First-principles data

r²SCAN+SOC predicts that Au$_3$Cu (#166) (remark: doubtful: it includes the strain energy of another functional's geometry) has a formation energy from the elements of -0.01 eV/atom. As measured, Au3Cu (phase not stated) has a formation enthalpy of -16.1 kJ/mol (298 K). HSE06 predicts that NaAgF$_2$(100) (#12) (13.6 Å thick) has an average nearest-neighbor distance ⟨d$_{NN}$⟩ of 2.100 Å, a slab thickness d between the centres of the outermost atoms of 12.10 Å and a minimum nearest-neighbour distance of 2.039 Å. PBEsol gives dysprosium-site lutetium (Lu_Dy) in Cu4 Dy1 In1 (F-43m, no. 216) (on 1 of 4 sublattice sites) a DOS within ~0.4 eV of E$_F$ of 0.925 states/eV per atom, a spin polarization near the Fermi level of -74.62 %, a net magnetic moment of the simulation cell (spin only) of 14.75 μB and a maximum spin magnetic moment on a single atom of 4.743 μB. r²SCAN+rVV10 gives the (001) surface of PdNi4S8 (F-43m) (4.7 Å film) an IP of 5.56 eV. PBEsol+U gives MnSeO$_4$ (manganese selenate) (#62) (remark: not the ground state) a maximum spin magnetic moment on a single atom of 4.638 μB. In experiments on MnSeO4 (Pnma), the ordered moment is 5 μB (CuSO4 type, for Mn, neutron diffraction). HSE06 gives FrAsH (#12) a calculated bandgap energy of 0.99 eV. r²SCAN-L gives indium substituting for tin (site 1 of 3) in AuSn$_4$Sb$_3$ (#31) (site fraction 1/16) a DOS within ~0.4 eV of E$_F$ of 0.237 states/eV per atom. HSE06 predicts that phosphorus substituting for oxygen (site 1 of 7) in Y$_3$TaO$_7$ (#2) (site fraction 1/28) has a lattice parameter along the a axis of 6.297 Å, a length of lattice vector b of 6.567 Å, a unit-cell edge length c of 7.571 Å, an avg. dopant–NN distance of 2.457 Å and a relative change in volume per atom of 2.558 %.